Computed values

- cubic GaMoTa2 (space group Fm-3m, No. 225): PBE lowest optical phonon at the zone centre (negative if imaginary) 92.25 cm⁻¹
- rhombohedral ordered Mg0.5Zn0.5Se (space group R3m, No. 160): PBE lowest optical phonon at the zone centre (negative if imaginary) 51.90 cm⁻¹
- cubic K3OCl (space group Pm-3m, No. 221): PBEsol+D3(BJ) lowest optical phonon at the zone centre (negative if imaginary) 18.67 cm⁻¹, birefringence (extraordinary less ordinary index) 0.000
- trigonal Cu3NiPt2 (space group P-3m1, No. 164): EAM (force field) lowest optical phonon at the zone centre (negative if imaginary) 39.68 cm⁻¹
- C15 Mo2Zr, +0.8% biaxial strain in the (001) plane: PET-OMat-S (machine-learned potential) lowest optical phonon at the zone centre (negative if imaginary) 161.8 cm⁻¹
- orthorhombic NbIr2VO8 (space group Imm2, No. 44): MACE-MPA-0 (machine-learned potential) (remark: doubtful: it relaxed to a cell whose proportions differ from the given one's by over 8%) lowest optical phonon at the zone centre (negative if imaginary) 58.06 cm⁻¹
- tetragonal WSnO5 (space group I4mm, No. 107): PET-MAD-S 1.6 (machine-learned potential) lowest optical phonon at the zone centre (negative if imaginary) -163.2 cm⁻¹
- orthorhombic Ni5Pd2 (space group Immm, No. 71): EAM (force field) lowest optical phonon at the zone centre (negative if imaginary) 67.68 cm⁻¹
- CuGaSTe (space group I212121): PET-OMAD-S (machine-learned potential) lowest optical phonon at the zone centre (negative if imaginary) 51.99 cm⁻¹
- trigonal Mg3SbBi (space group P3m1, No. 156), -1.6% biaxial strain in the (0001) plane: r2SCAN lowest optical phonon at the zone centre (negative if imaginary) 69.74 cm⁻¹
- Zn2SSe (space group P-4m2), -1% biaxial strain in the (001) plane: PBE lowest optical phonon at the zone centre (negative if imaginary) 66.25 cm⁻¹, mean electronic relative permittivity 6.601, long-wavelength refractive index (mean over directions) 2.569
- graphite (carbon) (space group P63/mmc, No. 194), +3% biaxial strain in the (0001) plane, other dimensions held: r²SCAN+rVV10 (remark: doubtful) lowest optical phonon at the zone centre (negative if imaginary) 40.22 cm⁻¹
- SnSSe (space group P-3m1), +1.5% biaxial strain in the (0001) plane: PBE+D3(BJ) lowest optical phonon at the zone centre (negative if imaginary) 29.43 cm⁻¹
- K2ClBr (space group R-3m): PBEsol lowest optical phonon at the zone centre (negative if imaginary) 86.60 cm⁻¹
- Mg2SSe (space group P-4m2): PBEsol lowest optical phonon at the zone centre (negative if imaginary) 96.64 cm⁻¹
- trigonal ordered Ge0.25Si0.75 (space group P3m1, No. 156), -1% biaxial strain in the (10-10) plane: PET-OMat-S (machine-learned potential) lowest optical phonon at the zone centre (negative if imaginary) 88.82 cm⁻¹